First-principles data

compound & symmetry & case & functional & remark & result \\
\hline
TiNb₂SiGe₅ & C2 & - & optB86b-vdW & doubtful: it includes the strain energy of another functional's geometry & formation energy -0.43 eV/atom \\
ordered GaSe₀.₆₂₅S₀.₃₇₅ & P3m1 & neutral Se monovacancy (V_Se) (site 2 of 5), pure-element reservoirs, 48-atom supercell & optPBE-vdW & doubtful: it includes the strain energy of another functional's geometry & formation energy 2.16 eV \\
Zr₁₀MnSb₅ & C2 & neutral Sb monovacancy (V_Sb) (next to 10 Zr), pure-element reservoirs, 32-atom supercell & r2SCAN & - & formation energy 4.39 eV \\
Ca₄ZnAl & P4/mmm & (110) face, film thickness 13.0 Å & HSE06 & doubtful & density of states within about 0.2 eV of the Fermi level 0.603 states/eV per atom \\